First-principles data

| crystal | system | method | remark | jump distance [Å] | largest net atomic displacement in the glass network on barrier crossing [Å] | energy barrier for that single jump from its higher-energy side at coarser settings [eV] | activation energy for that single hop out of the deeper well (coarser computational settings) [eV] |
|---|---|---|---|---|---|---|---|
| amorphous phase of SiO2 | one NH3 molecule, bottleneck geometry for a single cell: centre to nearest atom of the empty glass 2.2 Å, ring composition 12 Si and 12 O, shortest guest–glass separation H···O 2.10 Å | r2SCAN+rVV10 | a learned potential made the glass; a lower path may be missing | 3.8 | 0.3 | 0.60 | 1.01 |